First-principles data

When an additional Cl atom in a-Ta4N5 (in one cell, at the most stable site, with nearby atoms Ta 2.40, Ta 2.50, N 2.52, Ta 2.52, N 2.69, N 2.72, Ta 2.82, Ta 2.95 Å away, without zero-point energy) is calculated with RPBE on rescaled r²SCAN geometries (remark: not checked against measurements; a most stable site has a host atom moved to another place, and a lower one may have been missed; a learned potential made the glass), the solution energy at the most stable site (per atom, from Cl2 gas) is 0.23 eV. We ran DFT-r2SCAN on As on C's site in 4H-SiC (P63mc) (on the 2b site with 4 Si neighbours at a mean 1.88 Å) and found that its Bader charge of the As atom (defect charge +1) is -2.04 e. We ran r²SCAN+rVV10 on a Sn substitutional on Al (Sn(Al)) in zincblende AlSb (remark: this charge state isn't settled) and found that its distance from the Sn atom to its nearest neighbour, Sb (charge 0) is 2.85 Å and its displacement of the Sn atom from the lattice site (charge 0) is 0.04 Å. When the CH3C(O)2CC(CH2)O* fragmentation step giving CH3C(O)O* + CH2C(C)O* on an Rh(211) slab is calculated with rev-vdW-DF2 (remark: not checked against measurements), the reaction energy (each species adsorbed separately) is -1.38 eV. We ran DFT-r2SCAN on Mg migration by the vacancy mechanism in NiAl (Pm-3m) (on Ni's site, paired with a vacancy of Ni) (remark: this method missed its lab check; an upper bound) and found that its activation energy of diffusion at a fixed vacancy concentration is 2.76 eV. We ran r²SCAN with HSE06 band edges on interstitial Li in β-MoSi2 (P6222) (with the pure elements as reservoirs) (remark: an unsure finite-size correction; a lower state may be missing; not checked against measurements) and found that its formation energy with Fermi level in mid gap is 4.30 eV and its most stable charge with Fermi level in mid gap is 1 e. When face-centered cubic Ir is calculated with DFT-PBEsol, the lattice constant a is 3.8303 Å. Experimentally, Ir (Fm-3m) has a = 3.84 Å (fcc, 298 K). We ran HSE06 on r²SCAN geometries on an In atom (bonded to 5 O and 1 H; to 6 O without the defect; 1.84 Å from the defect) at an O vacancy holding one H (charge -1; as H on metal; the missing O was bonded to 1 In and 3 Zn; nearest metals Zn at 1.6 Å, Zn at 1.8 Å, In at 2.0 Å, Zn at 2.2 Å and Zn at 3.1 Å) in In-Ga-Zn oxide (amorphous, 5:1:6 metal atomic ratio) (remark: such values missed their lab check, which had only other elements; a learned potential made the glass; it may ionize in a larger cell; metals trap two of the electrons, and in HSE06 such forms are almost never as stable as charge +1) and found that its quadrupole coupling C_Q of ¹¹⁵In is 119 MHz. We ran optB88-vdW//rev-vdW-DF2 on the reaction NH* → H* + N* on Si/Ti-terminated C54-TiSi2(131) (axes a < b < c) (remark: not checked against measurements) and found that its reaction energy (each species adsorbed separately) is 0.21 eV. We ran ωB97X-D3(BJ) on gaseous Zn(OMe)⁺ (singlet, cation of: methoxozinc) (remark: the ion is at best metastable) and found that its zero-point energy is 1.125 eV, its lowest harmonic wavenumber is 148 cm-1 and its highest harmonic wavenumber is 3164 cm-1. When adsorbed MoH2 + adsorbed H → adsorbed MoH + adsorbed H2 on Si-terminated Mo3Si(110) is calculated with RPBE//rev-vdW-DF2, the activation barrier from the separately adsorbed reactants is 0.22 eV. We ran HSE06 ΔSCF on r²SCAN geometries on a P substitutional on Al (P(Al)) in wurtzite AlN (charge +2, atom: Al with 4 N at 1.86 to 2.01 Å, 3.1 Å from the defect) (remark: such values missed their lab check, which had only other elements) and found that its core-level Al 2p binding-energy shift (relative to the perfect crystal) is 1.25 eV. We ran optB88-vdW//rev-vdW-DF2 on Cl atom transfer from adsorbed SiClI to the Si-terminated (112) surface of tetragonal WSi2, leaving SiI* (remark: not checked against measurements) and found that its reaction energy (each species adsorbed separately) is -0.31 eV. When La-substituted polar orthorhombic HfO2 with La on 12.5% of cation sites and 3.12% of the O sites vacant to compensate it (no applied stress, one quasirandom Hf28La4O62 supercell, single-domain homogeneous reversal, Pbcm-mediated, O crossing from one side of the cation planes to the other) is calculated with r²SCAN+rVV10 (remark: includes an atom's hop to another site), the volume per cation site (at the transition state) is 34.32 Å³ and the computed band gap (at the transition state) is 3.49 eV. We ran ωB97M-V//ωB97X-D3(BJ) on the gas-phase dissociative electron attachment e⁻ + Ru(Me-amd)(CO) → Ru(CO)⁻ + Me-amd (Me-amd: N,N'-dimethylacetamidinato) (remark: not checked against measurements) and found that its thermochemical threshold energy at 0 K is 2.51 eV. When the reaction Ge-H* + SiMe3(NMe2) → Ge-NMe2* + SiHMe3 (SiMe3(NMe2) = (dimethylamino)trimethylsilane) on Ge(100)-(2×1) with H-Ge-Ge-H surface dimers (one H per dimer atom) (1.28 nm² periodic slab model) is calculated with r²SCAN+rVV10 (remark: not checked against measurements), the reaction energy (from the separated reactants to the adsorbed products) is 0.16 eV, the reaction energy (from the separated reactants to the separated products) is 0.35 eV and the desorption energy of the gaseous product is 0.20 eV.